Calculations on BaPbSn2O6 in Amm2, orthorhombic ((001)-plane biaxial strain: +1.6%) with PBE yield a maximum first-shell Pb–neighbour separation r_max of 2.407 Å and a strain perpendicular to the (001) plane of -0.990 %.

With PBEsol, we obtain for ordered PbZr0.5Ti0.5O3 in Pmm2, orthorhombic ((010)-plane biaxial strain: +0.5%) a maximum first-shell Pb–neighbour separation r_max of 2.905 Å and a strain perpendicular to the (010) plane of -0.349 %.